[r2SCAN] K3InF6 (P21/c, no. 14): distance to the convex hull = 0.0 meV per atom, energy of cohesion = 4.02 eV/atom, mass per unit volume = 3.26 g/cm^3